Computed values

Calculations on the (100) surface of LaRu2Si2 (I4/mmm) (6.3 Å film) with DFT (r2SCAN) yield a D(E) averaged from about 0.2 eV below to about 0.2 eV above EF of 0.593 states/eV per atom.
With DFT (PBE), we obtain for HfPt₂Se₆ (C2/m) (remark: doubtful: it includes the strain energy of another functional's geometry) a formation energy of -0.67 eV atom⁻¹.
Calculations on matlockite-type BaFCl (P4/nmm) with PBE+D3 yield a theoretical energy gap of 5.43 eV.
Calculations on the Al_Ga defect (next to 3 As and 1 P) in CuPt-ordered GaP₀.₅As₀.₅ (1 in 14) with DFT (PBE) yield a lattice parameter a of 3.976 Å, a c-axis length of 19.49 Å, a mean distance between the dopant and its 4 nearest neighbours of 2.431 Å and a ΔV/V (per-atom volumes) of 0.012 %.
Calculations on the V_N⁰ defect (next to 6 In) in ordered Sc₀.₅In₀.₅N (R3̄m) (32-atom cell) with DFT (r2SCAN) yield a theoretical max. energy gap near EF of 0.433 eV and a theoretical energy separation between the highest filled and lowest empty states of 0.000 eV.
Calculations on Ga₅AlN₆(101̄0) surface (P31m) (4.8 Å film) with PBEsol+D3(BJ) yield an electron affinity (EA) of 4.06 eV.
With DFT (PBE), we obtain for TiIrO₄(010) surface (Cmmm) (13.1 Å film) a surface energy σ of 0.80 J/m^2.
With DFT (r2SCAN), we obtain for PdNiGe (Amm2) a theoretical energy gap of 0.00 eV.
With DFT (r2SCAN), we obtain for Ta₂NbGe₄Si₂(001) surface (C222) (13.4 Å film) a D(E) averaged from about 0.2 eV below to about 0.2 eV above EF of 0.648 states/eV per atom.
With DFT (r2SCAN), we obtain for the Cl_O defect in cubic ReO₃ (Pm3̄m) (1 in 24) (remark: doubtful) a D(E) averaged from about 0.4 eV below to about 0.4 eV above EF of 0.281 states/eV per atom.
With DFT (PBE), we obtain for a neutral Ga vacancy in GaAlO3 (R-3) (40-atom cell) a total spin moment per cell of 3 μ_B and a largest single-site spin moment (m_max) of 0.281 μ_B.
With DFT (PBEsol), we obtain for the Cu_Mg⁰ defect in C15 MgCu₂ (24-atom cell, Mg-rich) (remark: doubtful: it includes the strain energy of another functional's geometry) a ΔEf of 1.28 eV.
With DFT (r2SCAN), we obtain for ordered AlP₀.₂As₀.₈ (I4̄) (remark: doubtful: it includes the strain energy of another functional's geometry) a formation energy of -0.65 eV atom⁻¹.
With DFT (PBEsol), we obtain for the Pb_Sb⁰ defect in Pb₅Sb (R32) (24-atom cell) a D(E) averaged from about 0.4 eV below to about 0.4 eV above EF of 0.546 states/eV per atom.
With DFT-LDA, we obtain for the Bi_Sb defect (next to 6 Te) in GeSb₂STe₃ (R3m) (1 in 8) a theoretical energy separation between the highest filled and lowest empty states of 0.138 eV.
With DFT (PBE), we obtain for B2 AlCo (Pm-3m) (remark: doubtful) a lattice parameter a of 2.852 Å, a density of 6.151 g/cm^3, an average nearest-neighbor distance of 2.470 Å and an average distance between Al and its 8 nearest neighbours of 2.470 Å. When AlCo (Pm-3m) is measured, a = 2.86 Å (CsCl type) and the density is 6.14 g/cm³ (B2, from lattice parameters).
With DFT-LDA, we obtain for an atomically thin sheet of MnNiCl₂Br₂ (C2/m) (1 layer) (remark: doubtful: it includes the strain energy of another functional's geometry) a formation energy of -0.79 eV atom⁻¹.
With DFT (PBE), we obtain for the Al_Si defect (6-fold site) in spinel Si₃N₄ (1 in 12) a substitution energy E_sub of 1.29 eV.
Calculations on Y2Si2O7 (P21/m) with r2SCAN+D3(BJ) yield a theoretical max. energy gap near EF of 5.997 eV and a theoretical energy separation between the highest filled and lowest empty states of 5.997 eV.
Calculations on the B_C defect in B1 VC (1 in 16) with MACE-MPA-0 (machine-learned potential) yield a substitution energy E_sub of -0.41 eV.
Calculations on KAlTe₂(101) surface (I4/mcm) (10.7 Å film) with PBE+D3 yield a theoretical energy gap of 1.91 eV.
With PW91, we obtain for h-TiAl₂(100) surface (11.8 Å film) an electron work function of 4.23 eV.
With DFT (PBEsol), we obtain for Ge₃C (R3m) an atomic volume of 17.2 Å³/atom.
With hybrid DFT (HSE06), we obtain for a sheet of Ge2SeS an ionisation energy of 4.52 eV.
Calculations on Ir₁₁Ni (P6̄m2) with DFT (PBE) yield a lattice parameter a of 2.736 Å and a c-axis length of 26.47 Å.
With AM05, we obtain for Ge₂BiSbTe₅ (Cm) (remark: doubtful: it includes the strain energy of another functional's geometry) a formation energy of -0.07 eV atom⁻¹.
With HSE06@PBE, we obtain for 3C-AlN(110) surface (4.6 Å film) a theoretical energy gap of 2.86 eV. When bulk AlN (zinc blende, F-43m) is measured, the band gap is 5.34 eV (indirect).
Calculations on the N_O defect (site 1 of 3) in KLaTa₂O₆ (Cmmm) (1 in 18) with DFT (PBEsol) yield a D(E) averaged from about 0.4 eV below to about 0.4 eV above EF of 0.265 states/eV per atom.
Calculations on ordered In₀.₂Ga₀.₈P(100) surface (Imm2) (4.0 Å film) with DFT (PBE) yield an electron affinity (EA) of 3.65 eV.
Calculations on c-Si(110) surface (17.4 Å film, hydrogen-capped) with DFT (PBEsol) yield a theoretical smallest valence-to-conduction band gap at the same k-point of 0.748 eV. Measurements on bulk Si (Fd-3m) find a smallest direct gap of 3.4 eV (298 K, at Γ).
With DFT (PBE), we obtain for the (110) surface of PbBi (P4/mmm) (4.9 Å film) an electron work function of 3.45 eV.
Calculations on a sheet of Al2SeS (R3m) (3 layers) with PBE+D3(BJ) yield an average nearest-neighbor distance of 2.382 Å, a thickness excluding van der Waals radii of 20.79 Å and an average layer-to-layer distance of 7.987 Å.